Simulation summary

Formula	Symmetry	Method	Remark	ΔE<sub>f</sub> [eV/atom]
Sc2SbTe	P4/mmm	OFR2	-	-1.17
tetragonal Mg<sub>4</sub>PdAl	I422	GGA-PBEsol	-	-0.30
ZrAg2Ga	I4/mmm	OFR2	-	-0.13
SrCu2In2	I4/mmm	LDA	-	-0.22
orthorhombic V<sub>3</sub>C<sub>4</sub>	Immm	MS-PBEl	doubtful: the cell's symmetry or starting geometry may have kept it from a lower structure	0.38
ScPdCuSn	F-43m	TM	-	-0.67
orthorhombic CuAsTe	Pmn2<sub>1</sub>	LDA	doubtful: it includes the strain energy of another functional's geometry	0.07
monoclinic NbPt<sub>2</sub>Ge<sub>3</sub>	Pm	PET-OMat-S (machine-learned potential)	-	-0.35
tetragonal TaRh	P4/mmm	MACE-MPA-0 (machine-learned potential)	-	-0.48
orthorhombic CuSbS	Pmn2<sub>1</sub>	LDA	-	-0.17
orthorhombic Mo<sub>3</sub>Mn<sub>3</sub>Ir<sub>3</sub>SiGe<sub>2</sub>	Imm2	GGA-PBEsol	doubtful	-0.26
In3As2	P-3m1	HSE	-	-0.05